Calculated properties

Compound; Space group; Case; Method; Remark; Result
α-quartz GeO2; P3121; Ge monovacancy, total magnetic moment 1 μB for q = -1 and 0 μB for q = -2, metastable configuration at q = -1; HISS + one-dimensional multiphonon theory with HSE06 coupling; "one charge is never the lowest (negative U); the carrier changes its orbital on the way; one vibration describes it poorly; such values missed their lab check badly, and real capture can be far faster"; electron capture cross section by direct multiphonon emission at room temperature for the defect in charge state -1 1.7e-22 cm²
m-ZrO2; -; C interstitial, total spin moment of 0 μB in the +2 charge state and 1 μB in the +1 charge state; DD-r²SCAN + one-dimensional multiphonon theory with HSE06 coupling; "one charge is never the lowest (negative U); from an extrapolated curve; other routes probably dominate; depends on where the coupling is taken; such values missed their lab check badly, and real capture can be far faster"; electron capture cross section by direct multiphonon emission at room temperature for the defect in charge state +2 1.5e-16 cm²